Simulation summary

r2SCAN run on ZnTe (space group F-43m), slip by 1/6[11-2] on (111), in the glide set, with 10×10²⁰ free electrons per cm³ (remark: not checked against measurements) finished: γus (normal relaxation only) = 597 mJ/m², fraction of the full slip at which the generalized stacking fault energy peaks, relaxed only along the normal = 0.5, theoretical shear strength from the maximum slope of the γ-surface slip path, with relaxation only perpendicular to the slip plane = 8.07 GPa, GSFE at full slip (normal relaxation only) = 23.7 mJ/m²
PBEsol on r2SCAN geometries run on Si (space group P63/mmc), slip by [0001] on (10-10), between atomic planes 2.21 Å apart (remark: not checked against measurements) finished: γus (normal relaxation only) = 1211 mJ/m²
LDA on r2SCAN geometries run on FeAl (space group Pm-3m), 1/2[1-11](110) slip (remark: not checked against measurements) finished: γus (normal relaxation only) = 897 mJ/m², GSFE at full slip (normal relaxation only) = 292 mJ/m²
r2SCAN run on TaP (space group I41md), [1-10](112) slip, interplanar spacing 1.81 Å at the slip plane (remark: not checked against measurements) finished: γus (normal relaxation only) = 3142 mJ/m², fraction of the full slip at which the generalized stacking fault energy peaks, relaxed only along the normal = 0.5, theoretical shear strength from the maximum slope of the γ-surface slip path, with relaxation only perpendicular to the slip plane = 27.50 GPa
r2SCAN run on WSi2 (space group I4/mmm), [100](011) slip, interplanar spacing 0.98 Å at the slip plane (remark: not checked against measurements) finished: γus (normal relaxation only) = 2138 mJ/m², fraction of the full slip at which the generalized stacking fault energy peaks, relaxed only along the normal = 0.5, theoretical shear strength from the maximum slope of the γ-surface slip path, with relaxation only perpendicular to the slip plane = 23.12 GPa
PBEsol on r2SCAN geometries run on GaN (space group P63mc), 1/3[1-100](0001) slip, glide set, 3% compressive strain normal to the slip plane, including the work done against the constant normal stress (remark: not checked against measurements) finished: γus (normal relaxation only) = 2075 mJ/m², GSFE at full slip (normal relaxation only) = 55.5 mJ/m²
PBEsol on r2SCAN geometries run on ZnS (space group F-43m), 1/2[1-10](111) slip, shuffle-type slip, interplanar direction compressed by 3%, energy counted with the work against the fixed normal stress (remark: not checked against measurements) finished: γus (normal relaxation only) = 933 mJ/m²
PBEsol on r2SCAN geometries run on Pb (space group Fm-3m), 1/2[1-10](111) slip (remark: not checked against measurements) finished: γus (normal relaxation only) = 140 mJ/m²
LDA on r2SCAN geometries run on BN (space group F-43m), 1/2[1-10](111) slip, shuffle-type slip, both in-plane axes elongated by 2% (remark: not checked against measurements) finished: unstable stacking-fault energy, also relaxed sideways = 6847 mJ/m²
r2SCAN run on GaAs (space group P63mc), 1/3[-1-123](11-22) slip, interplanar spacing 1.28 Å at the slip plane (remark: not checked against measurements) finished: unstable stacking-fault energy, also relaxed sideways = 1693 mJ/m², position of the unstable stacking fault as a fraction of the slip vector (normal and lateral relaxation) = 0.75
LDA on r2SCAN geometries run on InAs (space group P63mc), 1/3[1-100](0001) slip, glide-set slip (remark: not checked against measurements) finished: γus (normal relaxation only) = 1080 mJ/m², GSFE at full slip (normal relaxation only) = -16.4 mJ/m²
RPBE on r2SCAN geometries run on MoSi2 (space group I4/mmm), 1/2[1-11](110) slip, interlayer gap 2.25 Å at the cut, equibiaxial tensile strain of 2% within the slip plane (remark: not checked against measurements) finished: unstable stacking-fault energy, also relaxed sideways = 1831 mJ/m²
PBEsol on r2SCAN geometries run on CdS (space group P63mc), slip by 1/3[2-1-10] on (0001), in the shuffle set (remark: not checked against measurements) finished: γus (normal relaxation only) = 547 mJ/m²
LDA on r2SCAN geometries run on AlSb (space group F-43m), 1/2[1-10](111) slip, slip between the widely spaced atomic planes (shuffle) (remark: not checked against measurements) finished: γus (normal relaxation only) = 847 mJ/m²
LDA on r2SCAN geometries run on InP (space group P63mc), 1/3[1-100](0001) slip, glide-set slip (remark: not checked against measurements) finished: γus (normal relaxation only) = 1159 mJ/m², GSFE at full slip (normal relaxation only) = -8.0 mJ/m²
LDA on r2SCAN geometries run on ZnO (space group P63mc), 1/3[-12-10](10-10) slip, cut between planes with d = 1.87 Å, hole carrier density 2×10²⁰ cm⁻³ (remark: not checked against measurements) finished: γus (normal relaxation only) = 1163 mJ/m²
PBEsol on r2SCAN geometries run on TiSi2 (space group Cmcm), [10-1](010) slip, d = 1.58 Å between the atomic planes on either side of the cut, cell setting with a < c < b (remark: not checked against measurements) finished: γus (normal relaxation only) = 1835 mJ/m²
r2SCAN run on TaSi2 (space group P6222), [0001](01-10) slip, interplanar spacing 0.66 Å at the slip plane (remark: not checked against measurements) finished: γus (normal relaxation only) = 3077 mJ/m², fraction of the full slip at which the generalized stacking fault energy peaks, relaxed only along the normal = 0.23, theoretical shear strength from the maximum slope of the γ-surface slip path, with relaxation only perpendicular to the slip plane = 38.25 GPa
LDA on r2SCAN geometries run on SiC (space group F-43m), 1/6[11-2](111) slip, glide set, 2% biaxial tensile strain in the slip plane (remark: not checked against measurements) finished: γus (normal relaxation only) = 2714 mJ/m², GSFE at full slip (normal relaxation only) = 21.3 mJ/m²
LDA on r2SCAN geometries run on Ge (space group Fd-3m), 1/6[11-2](111) slip, glide set, 2% biaxial tensile strain in the slip plane (remark: not checked against measurements) finished: γus (normal relaxation only) = 1425 mJ/m², GSFE at full slip (normal relaxation only) = 84.1 mJ/m²
LDA on r2SCAN geometries run on CdTe (space group F-43m), 1/2[1-10](111) slip, shuffle set, free-hole concentration of 10×10²⁰ cm⁻³ (remark: not checked against measurements) finished: γus (normal relaxation only) = 461 mJ/m²
r2SCAN run on Pt (space group Fm-3m), 1/2[1-10](110) slip (remark: not checked against measurements) finished: γus (normal relaxation only) = 549 mJ/m², fraction of the full slip at which the generalized stacking fault energy peaks, relaxed only along the normal = 0.5, theoretical shear strength from the maximum slope of the γ-surface slip path, with relaxation only perpendicular to the slip plane = 7.91 GPa
PBEsol on r2SCAN geometries run on Hf (space group P63/mmc), slip by 1/3[1-100] on (0001), under 3% compressive strain along the plane's normal, counting the work against that constant stress (remark: not checked against measurements) finished: γus (normal relaxation only) = 481 mJ/m², GSFE at full slip (normal relaxation only) = 370 mJ/m²
RPBE on r2SCAN geometries run on NiGa (space group Pm-3m), [001](100) slip (remark: not checked against measurements) finished: γus (normal relaxation only) = 597 mJ/m²
PBEsol on r2SCAN geometries run on TiO2 (space group P42/mnm), [110](001) slip, interplanar spacing 1.48 Å at the slip plane (remark: not checked against measurements; a relaxation didn't converge; the crystal is soft or unstable, so it depends on the cell's height; the crystal came apart on this path, so it's no barrier to slip) finished: γus (normal relaxation only) = 3213 mJ/m²
HSE06 on r2SCAN geometries run on ZnSe (space group F-43m), 1/6[11-2](111) slip, glide set, n = 2×10²⁰ cm⁻³ (remark: not checked against measurements) finished: γus (normal relaxation only) = 706 mJ/m², GSFE at full slip (normal relaxation only) = 15.0 mJ/m²
HSE06 on r2SCAN geometries run on GeO2 (space group P42/mnm), slip by [001] on (010), between atomic planes 0.49 Å apart (remark: not checked against measurements; the crystal came apart on this path, so it's no barrier to slip) finished: unstable stacking-fault energy, also relaxed sideways = 2062 mJ/m²
HSE06 on r2SCAN geometries run on InN (space group P63mc), 1/3[1-100](0001) slip, glide set, n = 2×10²⁰ cm⁻³ (remark: not checked against measurements; the cell has little or no gap) finished: γus (normal relaxation only) = 1460 mJ/m², GSFE at full slip (normal relaxation only) = 97.9 mJ/m²
LDA on r2SCAN geometries run on InSb (space group F-43m), 1/6[11-2](111) slip, glide set, 3% compressive strain normal to the slip plane, including the work done against the constant normal stress (remark: not checked against measurements) finished: γus (normal relaxation only) = 1049 mJ/m², GSFE at full slip (normal relaxation only) = 43.2 mJ/m²
r2SCAN run on PbSe (space group Fm-3m), 1/2[1-10](111) slip (remark: not checked against measurements; the crystal is soft or unstable, so it depends on the cell's height) finished: unstable stacking-fault energy, also relaxed sideways = 294 mJ/m², position of the unstable stacking fault as a fraction of the slip vector (normal and lateral relaxation) = 0.38
LDA on r2SCAN geometries run on TiAl3 (space group I4/mmm), [1-10](112) slip, interplanar spacing 2.29 Å at the slip plane (remark: not checked against measurements) finished: γus (normal relaxation only) = 925 mJ/m²
LDA on r2SCAN geometries run on Cu3Pt (space group Pm-3m), 1/6[11-2](111) slip, interplanar spacing 2.13 Å at the slip plane (remark: not checked against measurements) finished: γus (normal relaxation only) = 204 mJ/m², GSFE at full slip (normal relaxation only) = 141 mJ/m²